## reaction Rh(MeCp)* → Rh(cyclo[C(CH2)CHCHCHCH])* + H* on Rh(100)
harmonic transition-state theory on RPBE//rev-vdW-DF2 results
remark: an adsorbate's ring lies on the surface, and has nearly left its metal; the barrier may be too low, as DFT didn't follow the whole path
log10 of the backward rate constant in s⁻¹ (300 °C, per site at unit coverages): 4.9